HSE06 run on Na₂Cd₃(P₂O₇)₂ [P1̄, No. 2] finished: high-frequency relative permittivity = 2.74, refr. index = 1.65, n_max − n_min = 0.030, sub-bandgap reflectance = 0.061, electronic dipole polarizability = 24.7 Å³ per formula unit
r2SCAN run on BaAlF₅ [P2₁2₁2₁, No. 19] finished: high-frequency relative permittivity = 2.21, lattice contribution to the static dielectric constant = 6.10, refr. index = 1.49, n_max − n_min = 0.015, sub-bandgap reflectance = 0.038, electronic dipole polarizability = 6.45 Å³ per formula unit